Calculated properties

compound	case	theory	remark	dissociation energy at 0 K [eV]
bond cleavage in isolated Cr(C<sub>6</sub>H<sub>6</sub>)(CO)<sub>3</sub>⁻ giving Cr(CO)<sub>3</sub>⁻ + C<sub>6</sub>H<sub>6</sub>	-	ωB97M-V//ωB97X-D3(BJ)	not checked against measurements; the double hybrid and the other functionals disagree; a ground state's spin is unsure; the ion is at best metastable; a dipole-bound anion wouldn't show in this basis	1.56
loss of neutral WCl<sub>5</sub> from WCl<sub>5</sub>(NiPr<sub>2</sub>)⁺ in the gas phase, leaving rearranged NiPr<sub>2</sub>⁺	-	ωB97M-V//ωB97X-D3(BJ)	not checked against measurements; the ion is at best metastable	-2.25
gas-phase dissociation Ti(GeH3)(NMe2)3⁺ → Ti(NMe2)3 + GeH3⁺	-	ωB97M-V//ωB97X-D3(BJ)	not checked against measurements	2.93
gas-phase dissociation PtCl2(cod)⁻ → PtCl2⁻ + cod	cod: 1,5-cyclooctadiene	ωB97M-V//ωB97X-D3(BJ)	not checked against measurements; far from the other functionals	0.93
gas-phase dissociation GaMe2(hmds)⁻ → GaMe2⁻ + hmds	hmds: bis(trimethylsilyl)amido	ωB97M-V//ωB97X-D3(BJ)	not checked against measurements	3.31
gas-phase dissociation NbCl5(SMe2)⁺ (in loosely held pieces) → NbCl5⁺ + Me2S	-	ωB97M-V//ωB97X-D3(BJ)	not checked against measurements; DFT may falsely share the charge between the ion's pieces	2.22
gas-phase dissociation MnCp(CO)(PF3)⁻ → MnCp(CO)⁻ + PF3	-	ωB97M-V//ωB97X-D3(BJ)	not checked against measurements; spin-contaminated	1.82
gas-phase dissociation PtMe3(NH2)⁺ → PtMe2(NH2) + CH3⁺	-	ωB97M-V//ωB97X-D3(BJ)	not checked against measurements	4.08